[r2SCAN+rVV10 on rev-vdW-DF2 geometries] (111) face of bare silver, ordered monolayer of the alkyne C8H6 (R-C≡CH → RCC* + ½ H2, R = phenyl), 3.47 molecules/nm², 1 per cell (remark: not checked against measurements): energy of reaction per attached molecule starting from the unfunctionalised substrate and the gas (negative if downhill) = -0.50 eV, work function of the surface without the monolayer = 4.51 eV
[optB88-vdW on rev-vdW-DF2 geometries] (111) face of bare rhodium, ordered monolayer of the phosphonic acid C4H11O3P (R-PO(OH)2 → RPO3H* + ½ H2, R = butyl), 3.22 molecules/nm², 1 per cell (remark: not checked against measurements): energy of reaction per attached molecule starting from the unfunctionalised substrate and the gas (negative if downhill) = -2.00 eV
[r2SCAN+rVV10 on rev-vdW-DF2 geometries] clean α-Al₂O₃(11̄02) surface, ordered monolayer of the phosphonic acid C4H11O3P (R-PO(OH)2 → RPO3H* + H*, R = butyl, H* on a surface anion), 2.74 molecules/nm², 2 per cell (remark: not checked against measurements; protons moved, so the layer isn't quite the equation's product): energy of reaction per attached molecule starting from the unfunctionalised substrate and the gas (negative if downhill) = -4.63 eV
[BEEF-vdW on rev-vdW-DF2 geometries] uncoated rutile-phase GeO₂(110), ordered monolayer of the sulfonic acid C8H18O3S (R-SO3H → RSO3* + H*, R = octyl, H* on a surface anion), 4.2 molecules/nm², 3 per cell (remark: not checked against measurements; sensitive to the slab's thickness; not every molecule is bonded to the surface): energy of reaction per attached molecule starting from the unfunctionalised substrate and the gas (negative if downhill) = -1.71 eV
[r2SCAN+rVV10 on rev-vdW-DF2 geometries] ZrO₂(001) (monoclinic, clean surface), ordered monolayer of the phosphonic acid C8H19O3P (R-PO(OH)2 → RPO3H* + H*, R = octyl, H* on a surface anion), 2.48 molecules/nm², 2 per cell (remark: not checked against measurements; the surface may rebuild to a lower form; protons moved, so the layer isn't quite the equation's product; includes a rearrangement of the surface): energy of reaction per attached molecule starting from the unfunctionalised substrate and the gas (negative if downhill) = -4.53 eV
[optB88-vdW on rev-vdW-DF2 geometries] adsorbate-free wurtzite-structure ZnO(101̄0), ordered monolayer of the thiol C11H24OS (R-SH → RS* + H*, R = 11-hydroxyundecyl, H* on a surface anion), 3.98 molecules/nm², 2 per cell (remark: not checked against measurements): energy of reaction per attached molecule starting from the unfunctionalised substrate and the gas (negative if downhill) = -3.21 eV
[r2SCAN+rVV10 on rev-vdW-DF2 geometries] bare tetragonal SrTiO3(001), SrO-ended, ordered monolayer of the amine C8H19N (R-NH2 → RNH2*, R = octyl), 4.95 molecules per nm², 3 per cell (remark: not checked against measurements): energy of reaction per attached molecule starting from the unfunctionalised substrate and the gas (negative if downhill) = -1.39 eV
[optB88-vdW on rev-vdW-DF2 geometries] (111) face of bare nickel, ordered monolayer of the carboxylic acid C13H26O2 (R-COOH → RCOO* + ½ H2, R = dodecyl), 3.85 molecules/nm², 1 per cell (remark: not checked against measurements): energy of reaction per attached molecule starting from the unfunctionalised substrate and the gas (negative if downhill) = -2.31 eV
[r2SCAN+rVV10 on rev-vdW-DF2 geometries] bare (110)-oriented NiAl surface, ordered monolayer of the thiol C4H10S (R-SH → RS* + ½ H2, R = butyl), 4.33 molecules/nm², 1 per cell (remark: not checked against measurements): energy of reaction per attached molecule starting from the unfunctionalised substrate and the gas (negative if downhill) = -1.50 eV, work function of the surface without the monolayer = 4.90 eV
[optB88-vdW on rev-vdW-DF2 geometries] pristine (001) surface of β-Mo₂N, ordered monolayer of the carboxylic acid C13H26O2 (R-COOH → RCOO* + ½ H2, R = dodecyl), 5.54 molecules/nm², 1 per cell (remark: not checked against measurements; r2SCAN+rVV10's magnetism here may be an artefact; the uncoated surface has a lower, rebuilt form): energy of reaction per attached molecule starting from the unfunctionalised substrate and the gas (negative if downhill) = -3.87 eV
[optB88-vdW on rev-vdW-DF2 geometries] (0001) face of bare cobalt, ordered monolayer of the sulfonic acid C10H5F17O3S (R-SO3H → RSO3* + ½ H2, R = 1H,1H,2H,2H-perfluorodecyl), 3.81 molecules/nm², 2 per cell (remark: not checked against measurements): energy of reaction per attached molecule starting from the unfunctionalised substrate and the gas (negative if downhill) = -2.65 eV
[rev-vdW-DF2] (110) face of bare tungsten, ordered monolayer of the thiol C6HF5S (R-SH → RS* + ½ H2, R = pentafluorophenyl), 4.04 molecules/nm², 2 per cell (remark: not checked against measurements): energy of reaction per attached molecule starting from the unfunctionalised substrate and the gas (negative if downhill) = -2.58 eV, area-normalised energy of reaction between the uncoated substrate and the vapour (negative when exothermic) = -10.4 eV/nm², work function of the surface without the monolayer = 5.10 eV
[r2SCAN+rVV10 on rev-vdW-DF2 geometries] bare (100)-oriented MgO surface, ordered monolayer of the phosphonic acid C12H27O3P (R-PO(OH)2 → RPO3H* + H*, R = dodecyl, H* on a surface anion), 3.25 molecules/nm², 2 per cell (remark: not checked against measurements): energy of reaction per attached molecule starting from the unfunctionalised substrate and the gas (negative if downhill) = -3.31 eV